Calculated properties

Al₃B₂P₃As₂ [#160] (-0.75% equibiaxial strain in (0001)) was studied in OFR2, where its strain energy per atom equals 1.388 meV per atom and its mean in-plane stress (negative in compression) equals -1.539 GPa.
Na₂HgO₂ [#139] (uniaxial strain ∥ [100]: -0.5%) was studied in PBEsol, where its strain energy per atom equals 0.136 meV per atom and its applied uniaxial stress (σ > 0 for tension) equals -0.353 GPa.